PBEsol predicts that cubic Cd2Pd6B (Fm-3m) has a lowest ω_opt(Γ) (< 0 if imaginary) of 76.90 cm^-1.

SevenNet-0 (machine-learned potential) predicts that trigonal PbMg2SeTe2 (P3m1) has a compression modulus of 33 GPa.

rVV10 predicts that C12H10Cl2HgN2O4 (P-1) (-4.5% biaxial strain in the (001) plane, other dimensions held) (remark: doubtful) has a hole effective mass (harmonic mean over directions) of 2.727 m₀.

PBEsol predicts that orthorhombic Mn5FeC2 (Pmn2_1) (at 2 GPa) has a volume per atom of 8.7 Å³ per atom.